cadmium metastannate (CdSnO3) (R32), +3% biaxial strain in the (0001) plane, other dimensions held | r²SCAN (remark: without LO-TO splitting) | top optical phonon: 589 cm-1
ordered Ge0.25Si0.75O2 (C2), at 8 GPa | GGA-PBEsol (remark: without LO-TO splitting) | top optical phonon: 1108 cm-1
InNiAg2Au (R3m) | r²SCAN | density: 11.43 g/cm³ | mean distance to the nearest neighbour: 2.734 Å | lattice constant a: 2.983 Å | lattice constant c: 33.16 Å | mean distance from the Ni site to its 12 nearest neighbours: 2.809 Å
Al6P5As (P3m1), +2% biaxial strain in the (0001) plane | GGA-PBEsol | lattice constant a: 3.971 Å | lattice constant c: 18.86 Å | density: 2.525 g/cm³ | mean distance to the nearest neighbour: 2.381 Å | shortest distance from Al to its first shell of neighbours: 2.371 Å | longest distance from Al to its first shell of neighbours: 2.457 Å
RhPtCoFe (Pmmm) | GGA-PBEsol | net moment: 1.31 μB/atom
dilithium oxide (Li2O) (Pn-3m) | HSEsol | calculated smallest direct gap: 4.678 eV
ordered W0.5Mo0.5SiC2 (P3m1) | PET-OMAD-S (machine-learned potential) | volume: 11.5 Å³/atom
MoW2O9 (Cmmm), +3% biaxial strain in the (100) plane, other dimensions held | MACE-MPA-0 (machine-learned potential) | energy relative to the unstrained cell: 35.75 meV/atom | mean in-plane stress, positive in tension: 11.39 GPa
Li3Y (Fm-3m) | GGA-PBEsol | density: 2.005 g/cm³ | mean distance to the nearest neighbour: 3.090 Å | lattice constant a: 7.137 Å | mean distance from the Li site to its 8 nearest neighbours: 3.090 Å
Fe2IrPd2Ni3 (Pmm2) | GGA-PBE | density: 11.16 g/cm³ | mean distance to the nearest neighbour: 2.538 Å | lattice constant a: 3.744 Å | lattice constant b: 3.818 Å | lattice constant c: 7.208 Å | mean distance from the Ir site to its 12 nearest neighbours: 2.679 Å
Bi4K2S7 (C2/c) | PET-OMAD-S (machine-learned potential) | lowest optical phonon at the zone centre (negative if imaginary): 24.13 cm⁻¹
MoSiC2 (P3m1) | GGA-PBE | energy of formation: 0.15 eV/atom
Hg6S3SeTe2 (P3m1) | LDA (remark: doubtful: it includes the strain energy of another functional's geometry) | energy of formation: -0.18 eV/atom
NiCoSi4 (R-3m), +1% biaxial strain in the (0001) plane | r²SCAN | lattice constant a: 3.805 Å | lattice constant c: 18.39 Å | density: 4.969 g/cm³ | mean distance to the nearest neighbour: 2.296 Å | shortest distance from Ni to its first shell of neighbours: 2.335 Å | longest distance from Ni to its first shell of neighbours: 2.343 Å
CuMnO2 (P-1), at 1.5 GPa | GGA-PBE | mean electron mass: 0.90 m_e
LiNbMoO6 (R3) | PET-OMat-S (machine-learned potential) | shear modulus (Hill average): 27.12 GPa | Young's modulus (Hill average): 70.80 GPa | elastic constant C11: 115.0 GPa | elastic constant C12: 18.16 GPa | elastic constant C13: 30.93 GPa | elastic constant C33: 167.2 GPa